## Ca1 Cu2 Si1 Te4 (I-42m)
DFT (PBE) results
theoretical band gap Eg: 0.87 eV

## Mo1 O5 Pb1 (Amm2)
PET-OMAD-S (machine-learned potential) results
remark: without LO-TO splitting
top zone-centre optical mode: 884 cm-1